## C16H18N2O (space group P-1)
r2SCAN+rVV10 results
electron DOS effective mass: 7.5 m_0
CB effective density of states at 300 K: 5.1e+20 cm^-3
energy difference between the first and second conduction bands: 0.10 eV
effective mass (holes): 39 m_0
hole density-of-states effective mass: 11 m_0
effective density of states in the valence band at 300 K: 9.1e+20 cm^-3

## Ca3Ni2O7 (space group Cmc21)
HSE06 results
electron effective mass m*: 0.41 m_0

## Pd2Zn (space group P2/m)
r2SCAN results
400–700 nm absorption cross section per volume of a sphere in water in the small-particle limit: 20 μm²/μm³
700–1350 nm absorption cross section per volume of a sphere in water in the small-particle limit: 4.7 μm²/μm³

## Sc3ZnO (space group P63/m)
r2SCAN results
magnetization: 0.14 T
spin polarization at the Fermi level: 81 %

## LaNiPtAl5 (space group Imm2)
r2SCAN results
optical reflectivity R at 450 nm: 55 %
optical reflectivity R at 550 nm: 58 %
optical reflectivity R at 633 nm: 52 %
optical reflectivity R at 650 nm: 52 %

## Nd3CBr5 (space group P-1)
r2SCAN+rVV10 results
remark: 4f levels left out
theoretical band-gap energy: 0.6 eV

## ZnInAsTe (space group R3m)
r2SCAN+rVV10 results
absolute value of eQV_zz/h at the indium nucleus: 169 MHz
In NQR frequency ν_NQR (highest line): 28.2 MHz
Vzz(As): -5.93 ×10²¹ V/m²
electric field gradient asymmetry η at the arsenic nucleus: 0.00
absolute value of eQV_zz/h at the arsenic nucleus: 44.6 MHz
As NQR frequency ν_NQR (highest line): 22.3 MHz

## CuIn2F8 (space group C2/m)
r2SCAN results
ΔE to next VB (same spin): 0.72 eV

## Fe12CoGe3 (space group Pm-3m)
r2SCAN results
magnetic moment on the cobalt atom: 2.07 μB
magnetic moment on the germanium atom: -0.06 μB

## C14H13N5O5S (space group P-1)
r2SCAN+rVV10 results
electron effective mass m*: 36.00 m_0

## Ba2Ni2Al (space group C2/c)
r2SCAN results
real permittivity ε′ at 633 nm: -3.3
imaginary dielectric function ε2(633 nm): 16

## Ti4Ni5Zn (space group P4/mmm)
r2SCAN results
bulk modulus B: 172 GPa